Calculated properties

titanium platinum silicide TiPtSi<sub>2</sub> in Pmn2<sub>1</sub>, (100) slab, 8.1 Å thick layer
functional: DFT (PBE)
mean nearest-neighbour distance: 2.515 Å
film thickness (nucleus to nucleus): 6.278 Å
shortest nearest-neighbor distance: 2.464 Å

Mg2ZnO3 in C2/m, (100) surface, 19.2 Å film
functional: DFT (PBE)
mean nearest-neighbour distance: 2.123 Å
film thickness (nucleus to nucleus): 17.13 Å
shortest nearest-neighbor distance: 2.096 Å

ordered Ga<sub>0.25</sub>Al<sub>0.75</sub>Sb (11-20) surface in R3m, 4.4 Å thick layer
functional: DFT (PBE)
mean nearest-neighbour distance: 2.644 Å
film thickness (nucleus to nucleus): 2.789 Å
shortest nearest-neighbor distance: 2.642 Å

Ga3AlAs4 in P3m1, (11-20) surface, 6.0 Å film
functional: DFT (PBEsol)
mean nearest-neighbour distance: 2.444 Å
film thickness (nucleus to nucleus): 4.465 Å
shortest nearest-neighbor distance: 2.416 Å

TaNbC2 in R-3m, (11-20) surface, 7.9 Å film
functional: DFT (PBE)
mean nearest-neighbour distance: 2.153 Å
film thickness (nucleus to nucleus): 6.339 Å
shortest nearest-neighbor distance: 2.082 Å

platinum tin selenide PtSnSe in P2<sub>1</sub>3, (001) slab, 6.4 Å thick layer
functional: DFT (PBE)
mean nearest-neighbour distance: 2.537 Å
film thickness (nucleus to nucleus): 4.490 Å
shortest nearest-neighbor distance: 2.501 Å

NbSSe in P63mc, sheet, 1 layer
functional: PBE+D3(BJ)
mean nearest-neighbour distance: 2.513 Å
geometric thickness (center to center of the outermost atoms): 3.243 Å
cell parameter a: 3.377 Å

ordered Sc<sub>0.5</sub>Al<sub>0.5</sub>N (11-20) surface in P3m1, 8.3 Å thick layer
functional: DFT (PBE)
mean nearest-neighbour distance: 1.913 Å
film thickness (nucleus to nucleus): 6.927 Å
shortest nearest-neighbor distance: 1.818 Å

indium gallium aluminum antimonide In<sub>3</sub>GaAlSb<sub>5</sub> in R3m, (11-20) slab, 4.5 Å thick layer
functional: r2SCAN meta-GGA
mean nearest-neighbour distance: 2.702 Å
film thickness (nucleus to nucleus): 3.058 Å
shortest nearest-neighbor distance: 2.603 Å

In<sub>2</sub>GaPAs<sub>2</sub> (100) surface in Imm2, 4.2 Å thick layer
functional: DFT (PBE)
mean nearest-neighbour distance: 2.444 Å
film thickness (nucleus to nucleus): 2.712 Å
shortest nearest-neighbor distance: 2.312 Å

ordered GeS<sub>0.5</sub>Se<sub>0.5</sub> in P2<sub>1</sub>/m, two-dimensional crystal, layer count 4
functional: rev-vdW-DF2
mean nearest-neighbour distance: 2.487 Å
geometric thickness (center to center of the outermost atoms): 18.93 Å
average interlayer spacing: 5.412 Å

Co-Fe compound CoFe in R-3m, (11-20) slab, 5.1 Å thick layer
functional: DFT (PBE)
mean nearest-neighbour distance: 2.424 Å
film thickness (nucleus to nucleus): 3.776 Å
shortest nearest-neighbor distance: 2.406 Å

titanium tungsten tantalum carbide TiWTaC<sub>3</sub> in P3m1, (11-20) slab, 9.2 Å thick layer
functional: DFT (PBEsol)
mean nearest-neighbour distance: 2.094 Å
film thickness (nucleus to nucleus): 7.865 Å
shortest nearest-neighbor distance: 2.007 Å

MgO in Fm-3m, (110) surface, 10.5 Å film
functional: DFT (PBE)
mean nearest-neighbour distance: 2.065 Å
film thickness (nucleus to nucleus): 8.922 Å
shortest nearest-neighbor distance: 2.018 Å

B19 WIr in Pmma, (100) surface, 6.7 Å film
functional: r2SCAN meta-GGA
mean nearest-neighbour distance: 2.662 Å
film thickness (nucleus to nucleus): 4.349 Å
shortest nearest-neighbor distance: 2.652 Å

rhombohedral Bi (11-20) surface in R-3m, 13.7 Å thick layer
functional: DFT (PBE)
mean nearest-neighbour distance: 3.059 Å
film thickness (nucleus to nucleus): 11.30 Å
shortest nearest-neighbor distance: 3.053 Å

Fe3Ni2 in Fmmm, (010) surface, 7.6 Å film
functional: DFT (PBE)
mean nearest-neighbour distance: 2.431 Å
film thickness (nucleus to nucleus): 5.771 Å
shortest nearest-neighbor distance: 2.401 Å

hafnium oxide HfO<sub>2</sub>, (100)-oriented film, roughly 7 Å in thickness, outermost O sites occupied by Se
functional: DFT (PBEsol)
mean nearest-neighbour distance: 2.175 Å
geometric thickness (center to center of the outermost atoms): 7.790 Å
nearest-neighbor distance between a substituted site and the rest of the film: 2.651 Å

ZrTiSi4 in F222, (110) surface, 6.4 Å film
functional: DFT (PBEsol)
mean nearest-neighbour distance: 2.499 Å
film thickness (nucleus to nucleus): 5.623 Å
shortest nearest-neighbor distance: 2.435 Å

ordered Hf<sub>0.5</sub>Ti<sub>0.5</sub>N (110) surface in P4/mmm, 11.1 Å thick layer
functional: DFT (PBE)
mean nearest-neighbour distance: 2.153 Å
film thickness (nucleus to nucleus): 8.931 Å
shortest nearest-neighbor distance: 2.053 Å

Ag-Cu-In compound AgCuIn<sub>4</sub> in I422, (100) slab, 10.3 Å thick layer
functional: DFT (PBE)
mean nearest-neighbour distance: 2.774 Å
film thickness (nucleus to nucleus): 8.812 Å
shortest nearest-neighbor distance: 2.731 Å

Ni-In compound NiIn<sub>2</sub> in I4/mcm, (101) slab, 10.5 Å thick layer
functional: DFT (PBE)
mean nearest-neighbour distance: 2.646 Å
film thickness (nucleus to nucleus): 9.189 Å
shortest nearest-neighbor distance: 2.580 Å

antifluorite Mg<sub>2</sub>Sn (111) surface, 7.8 Å thick layer
functional: DFT (PBEsol)
mean nearest-neighbour distance: 2.859 Å
film thickness (nucleus to nucleus): 5.269 Å
shortest nearest-neighbor distance: 2.813 Å

Si<sub>2</sub>CGe (11-20) surface in R3m, 3.4 Å thick layer
functional: DFT (PBEsol)
mean nearest-neighbour distance: 1.990 Å
film thickness (nucleus to nucleus): 2.902 Å
shortest nearest-neighbor distance: 1.753 Å

ordered Ga<sub>0.4</sub>Al<sub>0.6</sub>Sb (100) surface in Imm2, 4.4 Å thick layer
functional: r2SCAN meta-GGA
mean nearest-neighbour distance: 2.611 Å
film thickness (nucleus to nucleus): 2.739 Å
shortest nearest-neighbor distance: 2.602 Å

ordered Cd<sub>0.5</sub>Hg<sub>0.5</sub>Se (11-20) surface in P3m1, 8.7 Å thick layer
functional: DFT (PBEsol)
mean nearest-neighbour distance: 2.590 Å
film thickness (nucleus to nucleus): 6.915 Å
shortest nearest-neighbor distance: 2.563 Å

lead cadmium sulfide Pb<sub>3</sub>CdS<sub>4</sub> in R-3m, (11-20) slab, 6.2 Å thick layer
functional: DFT (PBE)
mean nearest-neighbour distance: 2.639 Å
film thickness (nucleus to nucleus): 4.204 Å
shortest nearest-neighbor distance: 2.400 Å

Mo-Fe-Pt compound MoFePt<sub>2</sub> in P4/mmm, (110) slab, 5.7 Å thick layer
functional: DFT (PBEsol)
mean nearest-neighbour distance: 2.648 Å
film thickness (nucleus to nucleus): 3.740 Å
shortest nearest-neighbor distance: 2.634 Å

ordered In<sub>0.4</sub>Ga<sub>0.6</sub>As (100) surface in I-4m2, 4.1 Å thick layer
functional: DFT (PBEsol)
mean nearest-neighbour distance: 2.447 Å
film thickness (nucleus to nucleus): 3.141 Å
shortest nearest-neighbor distance: 2.393 Å

orthorhombic ZnGeN<sub>2</sub> (100) surface, 5.4 Å thick layer
functional: DFT (PBEsol)
mean nearest-neighbour distance: 1.815 Å
film thickness (nucleus to nucleus): 3.896 Å
shortest nearest-neighbor distance: 1.780 Å

rhombohedral In<sub>2</sub>O<sub>3</sub> (0001) surface, 9.8 Å thick layer
functional: r2SCAN meta-GGA
mean nearest-neighbour distance: 2.081 Å
film thickness (nucleus to nucleus): 7.541 Å
shortest nearest-neighbor distance: 1.991 Å

HfNbCN (11-20) surface in R3m, 9.5 Å thick layer
functional: DFT (PBEsol)
mean nearest-neighbour distance: 2.140 Å
film thickness (nucleus to nucleus): 7.941 Å
shortest nearest-neighbor distance: 2.086 Å